Simulation summary

Task: estimate the scalar-relativistic r2SCAN result for an isolated neutral Y–Pb atom pair (lowest electronic state found, the interaction energy over the bare nuclei's repulsion) (remark: not checked against measurements; lacks spin-orbit coupling, which matters here).
Answer: screening function Φ(R = 1.1 Å) 0.00451, screening function Φ(R = 1.2 Å) 0.00330, screening function Φ(R = 1.3 Å) 0.00243, screening function Φ(R = 1.4 Å) 0.00180, screening function Φ(R = 1.5 Å) 0.00132 and screening function Φ(R = 1.6 Å) 0.000958

Task: estimate the scalar-relativistic r2SCAN result for an isolated neutral C–Ag atom pair (lowest electronic state found, the interaction energy over the bare nuclei's repulsion) (remark: not checked against measurements).
Answer: screening function Φ(R = 1 Å) 0.00921, screening function Φ(R = 1.1 Å) 0.00604, screening function Φ(R = 1.2 Å) 0.00382, screening function Φ(R = 1.3 Å) 0.00225, screening function Φ(R = 1.4 Å) 0.00114 and screening function Φ(R = 1.5 Å) 0.000361